compound	case	functional	remark	ΔE$_{elec}$ of reaction [eV]	reaction free energy ΔG(T = 200 °C, p$_i$ = 1 bar for each gas) [eV]	reaction free energy ΔG(T = 300 °C, p$_i$ = 1 bar for each gas) [eV]	reaction free energy ΔG(T = 400 °C, p$_i$ = 1 bar for each gas) [eV]
reaction Ru(CH2CHCHCH2)(CO)3(g) + 9/16 chd(g) → Ru(s) + 15/16 C6H6(g) + 13/16 CH2CHCHCH2(g) + 3/2 CO2(g)	chd: 1,3-cyclohexadiene	r2SCAN+rVV10//rev-vdW-DF2	this method missed its lab check, putting depositions too far uphill	-1.05	-2.00	-2.20	-2.39
IrF$_6$ (g) + 3 HCHO (g) = Ir (s) + 3 CO (g) + 6 HF (g)	-	rev-vdW-DF2	this method missed its lab check, putting depositions too far uphill	-4.75	-8.25	-8.95	-9.65
the reaction 5 TaF5(g) + 37/4 SiHCl3(g) + 37/4 H2(g) → Ta5Si3(s) + 25/4 SiF4(g) + 111/4 HCl(g)	-	RPBE//rev-vdW-DF2	this method missed its lab check, putting depositions too far uphill	12.30	6.26	5.00	3.76
the reaction Rh(CH2CHCH2)3(g) + 9/2 N2H4(g) → Rh(s) + 9 HCN(g) + 12 H2(g)	-	RPBE//rev-vdW-DF2	this method missed its lab check, putting depositions too far uphill	8.25	-5.05	-7.18	-9.33
reaction MoCp(CO)2(NO)(g) + 4/3 O3(g) → Mo(s) + 7 CO(g) + 5/2 H2(g) + 1/2 N2(g)	-	r2SCAN+rVV10//rev-vdW-DF2	this method missed its lab check, putting depositions too far uphill	-3.29	-9.45	-10.56	-11.67
deposition of MoSi$_2$(s) from MoCl$_5$(g) and 13/4 SiH$_2$I$_2$(g), releasing 5/4 SiCl$_4$(g) and 13/2 HI(g)	-	rev-vdW-DF2	this method missed its lab check, putting depositions too far uphill	-0.75	-2.72	-3.08	-3.43
the reaction TiF4(g) + 4 SiH4(g) → TiSi2(s) + 2 SiF2(g) + 8 H2(g)	-	rev-vdW-DF2	this method missed its lab check, putting depositions too far uphill	1.43	-1.61	-2.18	-2.77
reaction Ni(EtCp)2(g) + 2 SiH4(g) → NiSi2(s) + 2 cyclo[C(CCH2)CHCHCHCH](g) + 7 H2(g)	-	optB88-vdW//rev-vdW-DF2	this method missed its lab check, putting depositions too far uphill	4.00	-0.46	-1.21	-1.97
reaction 2 Ni(tmeda)Cl2(g) + 7 Al(CH3)3(g) → Ni2Al3(s) + 4 Al(CH3)2Cl(g) + 2 tmeda(g) + 13 CH3(g)	tmeda: tetramethylethylenediamine	rev-vdW-DF2	this method missed its lab check, putting depositions too far uphill	16.66	8.60	7.18	5.79
the reaction 4 IrSi(s) + IrH(PF3)4(g) → Ir3Si(s) + 2 IrP2(s) + 3 SiF4(g) + 1/2 H2(g)	-	rev-vdW-DF2	this method missed its lab check, putting depositions too far uphill	-8.66	-10.08	-10.34	-10.60
reaction RuH2(PF3)4(g) + 3/2 [Al(CH3)2Cl]2(g) + 1/2 H2(g) → RuAl(s) + 2 Al(CH3)3(g) + 4 PF3(g) + 3 HCl(g)	-	rev-vdW-DF2	this method missed its lab check, putting depositions too far uphill	6.38	1.52	0.59	-0.32
reaction 1/2 [Al(CH3)2Cl]2(g) + 1/3 [CuCl]3(g) → Cu(s) + Al(CH3)Cl2(g) + CH3(g)	-	r2SCAN+rVV10//rev-vdW-DF2	this method missed its lab check, putting depositions too far uphill	0.95	0.00	-0.17	-0.34
reaction Pt(CH3)2(cod)(g) + SiH3CH3(g) → PtSi(s) + 11/2 C2H2(g) + 13/2 H2(g)	cod: 1,5-cyclooctadiene	optB88-vdW//rev-vdW-DF2	this method missed its lab check, putting depositions too far uphill	12.90	4.55	3.13	1.68
reaction Sc(Me-amd)Cp2(g) + 5/2 [AlCl3]2(g) + 7 H2(g) → Al3Sc(s) + Al(Me-amd)Cl2(g) + AlCp(g) + CpH(g) + 13 HCl(g)	Me-amd: N,N'-dimethylacetamidinate	optB88-vdW//rev-vdW-DF2	this method missed its lab check, putting depositions too far uphill	18.71	14.56	13.70	12.87
reaction TiBr4(g) + 7/2 [AlCl3]2(g) + 13/2 H2(g) → Al3Ti(s) + 4 AlBrCl2(g) + 13 HCl(g)	-	optB88-vdW//rev-vdW-DF2	this method missed its lab check, putting depositions too far uphill	17.97	13.31	12.37	11.45
reaction TaI5(g) + 14 AlH(CH3)2(g) → Al3Ta(s) + 15/2 Al(CH3)3(g) + 2 Al(CH3)2I(g) + 3/2 Al(CH3)I2(g) + 7 H2(g)	-	rev-vdW-DF2	this method missed its lab check, putting depositions too far uphill	-9.30	-9.55	-9.66	-9.78